Computed values

Calculations on the splitting of Ge(OH)3-Cl at the Ge-Cl bond by F⁻ under aqueous conditions (3 additional explicit water molecules, 1 M etchant, associative mechanism) with PBE0-D3(BJ)/SMD//B3LYP-D4 (remark: this method missed its lab check) yield a Gibbs energy change ΔG for forming the prereaction complex from the separated reactants at 25 °C of 4.6 kJ mol⁻¹, a relative Gibbs energy of TS1 (Ge-F formation, 25 °C, separated reactants taken as zero) of 23.9 kJ mol⁻¹, a free energy ΔG of the reaction intermediate referenced to infinitely separated reactants (adduct, 25 °C) of -10.7 kJ mol⁻¹, a Gibbs free energy of TS2 (Ge–Cl bond cleavage) relative to the separated reactants at 25 °C of -4.3 kJ mol⁻¹ and a Gibbs free energy change from the separated reactants to the product complex at 25 °C of -20.2 kJ mol⁻¹.

With ωB97M-V/SMD//B3LYP-D4, we obtain for the aqueous oxidation of the Si-Sb bond of SiH2(OH)-SbH2 (a cluster model of antimony-doped silicon) by H2O2 (stepwise oxidative pathway, 1 M etchant, 3 added explicit waters) (remark: this method missed its lab check) a Gibbs energy change ΔG for forming the prereaction complex from the separated reactants at 25 °C of 24.3 kJ mol⁻¹, a ΔG for forming the first intermediate, an adduct, from the separate reactants at 25 °C of 76.2 kJ mol⁻¹, a Gibbs free energy of TS2 (Si–Sb bond cleavage) relative to the separated reactants at 25 °C of 77.0 kJ mol⁻¹, a Gibbs free energy of the second intermediate (bond cleaved, new group on the central atom) relative to the separated reactants at 25 °C of 64.2 kJ mol⁻¹, a Gibbs energy of the third transition state relative to the separated reactants (Sb-O forms, O-O breaks and H transfer, 25 °C) of 85.5 kJ/mol and a Gibbs free energy change from the separated reactants to the product complex at 25 °C of -408.1 kJ mol⁻¹.

With DLPNO-CCSD(T)/CBS//B3LYP-D4 plus ωB97M-V/SMD solvation, we obtain for Ga-P bond breaking by H2O in the water-solvated Ga(OH)2(H2O)-PH2 cluster model of GaP (1 further explicit water, in pure water, hydrolysis) (remark: this method missed its lab check; includes the metal's uptake of water; the metal may hold too few waters) a Gibbs energy change ΔG for forming the prereaction complex from the separated reactants at 25 °C of 6.7 kJ mol⁻¹, a Gibbs energy of the first transition state relative to the separated reactants (3 H transfers, 25 °C) of 81.2 kJ/mol, a G(intermediate) − G(separated reactants) at 25 °C (bond intact, no new metal-bound group other than water) of 21.5 kJ mol⁻¹, a Gibbs energy of the second transition state relative to the separated reactants (Ga-O forms and Ga-P breaks, 25 °C) of 62.2 kJ/mol and a Gibbs free energy change from the separated reactants to the product complex at 25 °C of 7.8 kJ mol⁻¹.

With r2SCAN-D4/SMD//B3LYP-D4, we obtain for Si–H bond scission by HF(aq) in the Si(SiH3)(SnH3)(OH)–H cluster model of SiGeSn (3 additional explicit water molecules, 1 M etchant, associative mechanism) (remark: this method missed its lab check) a Gibbs energy change ΔG for forming the prereaction complex from the separated reactants at 25 °C of 15.0 kJ mol⁻¹, a ΔG_TS1 vs. isolated reactants (Si–F bond making plus 2 H transfers, T = 25 °C) of 52.3 kJ mol⁻¹, a free energy ΔG of the reaction intermediate referenced to infinitely separated reactants (adduct, 25 °C) of 32.7 kJ mol⁻¹, a ΔG(TS2, Si–H cleavage + H transfer) vs. separated reactants at 25 °C of 49.8 kJ mol⁻¹ and a Gibbs free energy change from the separated reactants to the product complex at 25 °C of -71.5 kJ mol⁻¹.

Calculations on the aqueous cleavage of the Si-Si bond of SiH3-SiH3 (a cluster model of silicon) by HO2⁻ (keeping its O-O bond) (3 additional explicit water molecules, 1 M etchant, associative mechanism) with ωB97M-V/C-PCM//B3LYP-D4 (remark: this method missed its lab check) yield a Gibbs energy change ΔG for forming the prereaction complex from the separated reactants at 25 °C of 23.0 kJ mol⁻¹, a relative Gibbs energy of TS1 (Si-O formation, 25 °C, separated reactants taken as zero) of 22.7 kJ mol⁻¹, a ΔG for forming the first intermediate, an adduct, from the separate reactants at 25 °C of 14.7 kJ mol⁻¹, a Gibbs free energy of the second intermediate (bond cleaved, new group on the central atom) relative to the separated reactants at 25 °C of 34.6 kJ mol⁻¹, a G_rel of the 3rd TS (2 H transfers, T = 25 °C, separated reactants as reference) of 48.3 kJ mol⁻¹ and a Gibbs free energy change from the separated reactants to the product complex at 25 °C of -68.2 kJ mol⁻¹.

Calculations on the reaction in which H3PO4 cleaves the Si–O bond of the borosilicate glass model fragment Si(OH)3-OB(OH)2 in an aqueous medium (3 additional explicit water molecules, 1 M etchant, associative mechanism) with ωB97M-V/C-PCM//B3LYP-D4 (remark: this method missed its lab check) yield a Gibbs energy change ΔG for forming the prereaction complex from the separated reactants at 25 °C of 1.1 kJ mol⁻¹, a relative Gibbs energy of TS1 (Si-O formation, 25 °C, separated reactants taken as zero) of 34.1 kJ mol⁻¹, a free energy ΔG of the reaction intermediate referenced to infinitely separated reactants (adduct, 25 °C) of 30.2 kJ mol⁻¹, a Gibbs free energy of TS2 (Si–O bond cleavage with H transfer) relative to the separated reactants at 25 °C of 56.3 kJ mol⁻¹ and a Gibbs free energy change from the separated reactants to the product complex at 25 °C of 23.2 kJ mol⁻¹.

Calculations on OH⁻ attack on Si(SiH3)3–F (molecular model of silicon after a halogen etch) in water with rupture of the Si–F bond (2 additional explicit water molecules, 1 M etchant, associative mechanism) with ωB97M-V/SMD//B3LYP-D4 (remark: this method missed its lab check) yield a Gibbs energy change ΔG for forming the prereaction complex from the separated reactants at 25 °C of 33.4 kJ mol⁻¹, a free energy ΔG of the reaction intermediate referenced to infinitely separated reactants (adduct, 25 °C) of -31.5 kJ mol⁻¹, a Gibbs free energy of TS2 (Si–F bond cleavage) relative to the separated reactants at 25 °C of -16.8 kJ mol⁻¹ and a Gibbs free energy change from the separated reactants to the product complex at 25 °C of -46.7 kJ mol⁻¹.

With r2SCAN-D4/SMD//B3LYP-D4, we obtain for the aqueous cleavage of the Si-N bond of Si(NH2)2(OH)-NHSiH3 (a cluster model of silicon nitride) by NH2OH (by its O) (3 additional explicit water molecules, 1 M etchant, associative mechanism) (remark: this method missed its lab check) a Gibbs energy change ΔG for forming the prereaction complex from the separated reactants at 25 °C of 11.1 kJ mol⁻¹, a relative Gibbs energy of TS1 (Si-O formation, 25 °C, separated reactants taken as zero) of 49.1 kJ mol⁻¹, a ΔG for forming the first intermediate, an adduct, from the separate reactants at 25 °C of 9.2 kJ mol⁻¹, a relative Gibbs energy of the adduct INT2 (25 °C, separated reactants as zero) of -12.0 kJ mol⁻¹, a G_rel of the 3rd TS (2 H transfers, T = 25 °C, separated reactants as reference) of 39.7 kJ mol⁻¹ and an Int3 adduct free energy vs. free reactants (25 °C) of 20.2 kJ mol⁻¹.

Calculations on NH3-assisted hydrolysis of the In–As bond in the InAs cluster model In(OH)2(H2O)-AsH2 in aqueous solution (3 extra explicit H2O, [etchant] = 1 M, incoming ligand coordinates to the metal first) with PBE0-D3(BJ)/SMD//B3LYP-D4 (remark: this method missed its lab check; includes the metal's uptake of water; the metal may hold too few waters) yield a Gibbs energy change ΔG for forming the prereaction complex from the separated reactants at 25 °C of -17.2 kJ mol⁻¹, a relative Gibbs energy of TS1 (In-N formation, 25 °C, separated reactants taken as zero) of 4.8 kJ mol⁻¹, a Gibbs free energy of the first intermediate (bond intact, new non-water ligand on the metal) relative to the separated reactants at 25 °C of -30.7 kJ mol⁻¹, a G(TS2, 3 H transfers) − G(separated reactants) at 25 °C of 75.9 kJ mol⁻¹, a ΔG of the second intermediate vs. separated reactants (bond intact, new ligand other than H2O on the metal, 25 °C) of 34.1 kJ mol⁻¹ and a G_rel of the 3rd TS (In-N bond-breaking step, T = 25 °C, zero at isolated reactants) of 68.9 kJ mol⁻¹.

With ωB97M-V/SMD//B3LYP-D4, we obtain for Si–H bond scission by HF2⁻(aq) in the Si(OSiH3)(SiH3)2–H cluster representing the native oxide of Si (3 additional explicit water molecules, 1 M etchant, associative mechanism) (remark: this method missed its lab check) a Gibbs energy change ΔG for forming the prereaction complex from the separated reactants at 25 °C of 33.9 kJ mol⁻¹, a free energy ΔG of the reaction intermediate referenced to infinitely separated reactants (adduct, 25 °C) of 28.9 kJ mol⁻¹, a Gibbs energy of the second transition state relative to the separated reactants (Si-F forms, Si-H breaks and H transfer, 25 °C) of 63.6 kJ/mol and a Gibbs free energy change from the separated reactants to the product complex at 25 °C of -77.6 kJ mol⁻¹.

Calculations on the aqueous oxidation of the Si-Si bond of SiH2(OH)-SiH2PH2 (a cluster model of phosphorus-doped silicon) by HO2⁻ (stepwise oxidative pathway, 1 M etchant, 3 added explicit waters) with r2SCAN-D4/SMD//B3LYP-D4 (remark: this method missed its lab check) yield a Gibbs energy change ΔG for forming the prereaction complex from the separated reactants at 25 °C of -18.8 kJ mol⁻¹, a relative Gibbs energy of TS1 (Si-O formation, 25 °C, separated reactants taken as zero) of 18.1 kJ mol⁻¹, a free energy ΔG of the reaction intermediate referenced to infinitely separated reactants (adduct, 25 °C) of -4.1 kJ mol⁻¹, a Gibbs free energy of TS2 (Si–O formation, Si–Si and O–O cleavage, H transfer) relative to the separated reactants at 25 °C of -19.8 kJ mol⁻¹ and a Gibbs free energy change from the separated reactants to the product complex at 25 °C of -536.0 kJ mol⁻¹.

With ωB97M-V/C-PCM//B3LYP-D4, we obtain for the aqueous cleavage of the Sn-O bond of Sn(OH)3-OZn(OH)(H2O)2 (a cluster model of an oxide of In, Ga, Zn or Sn, such as IGZO or ITO) by HF2⁻ (3 extra explicit H2O, [etchant] = 1 M, incoming ligand coordinates to the metal first) (remark: this method missed its lab check; includes the metal's uptake of water; the metal may hold too few waters; forms with a further bridge, which can be much lower, were left out) a Gibbs energy change ΔG for forming the prereaction complex from the separated reactants at 25 °C of -84.5 kJ mol⁻¹, a relative Gibbs energy of TS1 (Sn-F formation, 25 °C, separated reactants taken as zero) of -74.9 kJ mol⁻¹, a Gibbs free energy of the first intermediate (bond intact, new non-water ligand on the metal) relative to the separated reactants at 25 °C of -126.9 kJ mol⁻¹, a ΔG of the second intermediate vs. separated reactants (bond intact, new ligand other than H2O on the metal, 25 °C) of -81.6 kJ mol⁻¹, a G_rel of the 3rd TS (Sn-O bond-breaking step, T = 25 °C, zero at isolated reactants) of -74.7 kJ mol⁻¹ and a Gibbs free energy change from the separated reactants to the product complex at 25 °C of -132.8 kJ mol⁻¹.

Calculations on the aqueous cleavage of the In-O bond of In(OH)2(H2O)-OSi(OH)3 (a cluster model of a silicate of In) by acid hydrolysis with H3O⁺ (microsolvated by 3 additional H2O, c(etchant) = 1 mol/L, bond hydrolysis) with LC-ωPBE-D3(BJ)/SMD//B3LYP-D4 (remark: this method missed its lab check; includes the metal's uptake of water; the metal may hold too few waters; forms with a further bridge, which can be much lower, were left out) yield a Gibbs energy change ΔG for forming the prereaction complex from the separated reactants at 25 °C of -48.1 kJ mol⁻¹, a ΔG‡ (In–O cleavage, 25 °C, vs. separated reactants) of -7.1 kJ mol⁻¹ and a Gibbs free energy change from the separated reactants to the product complex at 25 °C of -16.9 kJ mol⁻¹.

With ωB97M-V/SMD//B3LYP-D4, we obtain for Ge–Sn bond cleavage in GeF3-SnH3 (a cluster model of GeSn) by HF2⁻ in aqueous solution (3 additional explicit water molecules, 1 M etchant, associative mechanism) (remark: this method missed its lab check) a Gibbs energy change ΔG for forming the prereaction complex from the separated reactants at 25 °C of 22.4 kJ mol⁻¹, a G(TS1) − G(separated reactants) for Ge–F bond formation with H transfer at 25 °C of 23.0 kJ mol⁻¹, a ΔG for forming the first intermediate, an adduct, from the separate reactants at 25 °C of 3.5 kJ mol⁻¹, a free energy of the Ge–F bond-forming/H-transfer transition state TS2 at 25 °C relative to the reactants at infinite separation of 25.5 kJ mol⁻¹, a relative Gibbs energy of the adduct INT2 (25 °C, separated reactants as zero) of 20.6 kJ mol⁻¹ and a G_rel of the 3rd TS (Ge-Sn bond-breaking step, T = 25 °C, zero at isolated reactants) of 114.9 kJ mol⁻¹.

With r2SCAN-D4/SMD//B3LYP-D4, we obtain for the Si–O bond-breaking reaction in aqueous H3PO4 etching of As-doped oxide, modeled by the SiF3-OAs(OH)2 cluster (3 additional explicit water molecules, 1 M etchant, associative mechanism) (remark: this method missed its lab check) a Gibbs energy change ΔG for forming the prereaction complex from the separated reactants at 25 °C of 5.7 kJ mol⁻¹, a relative Gibbs energy of TS1 (Si-O formation, 25 °C, separated reactants taken as zero) of 20.2 kJ mol⁻¹, a ΔG for forming the first intermediate, an adduct, from the separate reactants at 25 °C of 7.2 kJ mol⁻¹, a G(TS2) − ΣG(isolated reactants) for the Si–O bond-forming step at 25 °C of 31.2 kJ mol⁻¹, a relative Gibbs energy of the adduct INT2 (25 °C, separated reactants as zero) of 18.8 kJ mol⁻¹ and an Int3 adduct free energy vs. free reactants (25 °C) of 15.0 kJ mol⁻¹.

With ωB97M-V/SMD//B3LYP-D4, we obtain for the aqueous cleavage of the Si-N bond of Si(NH2)3-NH2 (a cluster model of silicon nitride) by water (helped by ethylenediamine) (3 further explicit waters, etchant at 1 mol/L, associative path) (remark: this method missed its lab check) a Gibbs energy change ΔG for forming the prereaction complex from the separated reactants at 25 °C of 13.4 kJ mol⁻¹, a G(TS1) − G(separated reactants) for Si–O bond formation with H transfer at 25 °C of 60.7 kJ mol⁻¹, a ΔG for forming the first intermediate, an adduct, from the separate reactants at 25 °C of 60.6 kJ mol⁻¹, a relative Gibbs energy of TS2 (hydrogen transfer, 25 °C, separated reactants as zero) of 60.8 kJ mol⁻¹, a relative Gibbs energy of the adduct INT2 (25 °C, separated reactants as zero) of 8.2 kJ mol⁻¹ and a G_rel of the 3rd TS (Si-N bond-breaking step, T = 25 °C, zero at isolated reactants) of 12.2 kJ mol⁻¹.